formula & space group & system & functional & remark & result \\
\hline
monoclinic Sb2SSeTe & P21/m, no. 11 & nanosheet, 2-layer stack & r2SCAN+rVV10 & - & electron affinity (EA) 4.54 eV \\
rhombohedral ordered Cd0.5Zn0.5S & R3m, no. 160 & neutral sulfur monovacancy (next to 1 Cd and 3 Zn), relative to the pure elements, supercell of 28 atoms & PET-OMat-S (machine-learned potential) & - & ΔEf 3.03 eV \\
trigonal AuCuSn2(11-20) & P-3m1, no. 164 & 6.3 Å thick film & PBEsol+D3 & - & D(E) averaged from about 0.2 eV below to about 0.2 eV above EF 0.550 states/eV per atom \\
monoclinic Hf2TiSi3O12 & P2, no. 3 & - & GGA-PBEsol & - & ρ 4.021 g/cm^3; average nearest-neighbor distance 1.689 Å; unit-cell parameter a 5.527 Å; lattice parameter b 5.716 Å; cell parameter along the c axis 9.033 Å; lattice parameter β (conventional cell) 99.73 degrees \\
tetragonal ordered AlSb0.5As0.5 & P-4m2, no. 115 & - & LDA & - & volume per atom 25.2 Å^3/atom \\
orthorhombic Cd3SnS4 & Cmmm, no. 65 & arsenic replacing sulfur (next to 4 Cd and 2 Sn), 25% As substitution & PBE+D3 & doubtful: the average over energy may be far from the value at the Fermi level itself, and can even change the other way & D(E) averaged from about 0.4 eV below to about 0.4 eV above EF 0.181 states/eV per atom \\
TiPtSe2Te2 & Pm & S substituting for Se (next to 1 Pt and 2 Ti), 1 in 8 & rev-vdW-DF2 & - & substitution energy -0.39 eV \\
tetradymite-type Bi2Se2Te & - & nanosheet, 3-layer stack & PBE+D3(BJ) & - & electron affinity (EA) 4.82 eV \\
orthorhombic TaTi3Si4 & Pmmm, no. 47 & - & rSCAN & doubtful: it includes the strain energy of another functional's geometry & formation energy from the elements -0.46 eV/atom \\
orthorhombic Li4GeS4 & Cmcm, no. 63 & - & SevenNet-0+D3(BJ) (machine-learned potential) & - & Debye temperature (elastic) 301.9 K \\
trigonal MoSeTe & P-3m1, no. 164 & nanosheet, 3-layer stack & rev-vdW-DF2 & doubtful & IP 4.42 eV \\
Sn3SiGe4 & P-43m & B substituting for Sn, 1 in 12 & r²SCAN & doubtful & D(E) averaged from about 0.4 eV below to about 0.4 eV above EF 0.117 states/eV per atom \\
monoclinic ordered TiSi0.5Ge1.5(100) & C2, no. 5 & 6.5 Å thick film & GGA-PBE & - & work function 4.24 eV \\
WS2 & - & neutral tungsten monovacancy in a sheet, 36-atom supercell & GGA-PBEsol & - & IP 5.58 eV \\
orthorhombic Ga3P2As(010) & Imm2, no. 44 & 17.8 Å thick film & GGA-PBE & - & surface energy σ 0.74 J m⁻² \\
hexagonal TaW2Mo2N5 & P-6m2, no. 187 & neutral tantalum monovacancy, 40-atom supercell & r²SCAN & - & D(E) averaged from about 0.4 eV below to about 0.4 eV above EF 0.452 states/eV per atom \\
tetragonal MnCuInAl(110) & P4mm, no. 99 & 4.2 Å thick film & GGA-PBE & - & work function 4.25 eV \\
chalcopyrite AgGaS2(110) & - & 8.2 Å thick film & PBE+D3 & doubtful: it includes the strain energy of another functional's geometry & surface energy σ 0.67 J m⁻² \\
tetragonal PbRuO4 & P-421m, no. 113 & - & MACE-MPA-0 (machine-learned potential) & - & lowest ω_opt(Γ) (< 0 if imaginary) 32.86 cm-1 \\
η-AuSn4(001) & Ccce, no. 68 & 6.5 Å thick film & r²SCAN & - & surface energy σ 0.43 J m⁻² \\
tetragonal IrRh2Sn(100) & I4/mmm, no. 139 & 7.9 Å thick film & GGA-PBEsol & - & computed band gap Eg 0.00 eV \\
hexagonal MoP(11-20) & P-6m2, no. 187 & 8.0 Å thick film & GGA-PBEsol & - & average nearest-neighbor distance 2.399 Å; film thickness (nucleus to nucleus) 6.652 Å; shortest interatomic distance 2.368 Å \\
orthorhombic FeSb2 & Pnnm, no. 58 & tin replacing antimony, 6.25% Sn substitution & GGA-PBEsol & - & D(E) averaged from about 0.4 eV below to about 0.4 eV above EF 0.775 states/eV per atom \\
tetragonal PdNiGe(001) & P4/nmm, no. 129 & 18.6 Å thick film & GGA-PBEsol & - & computed band gap Eg 0.00 eV \\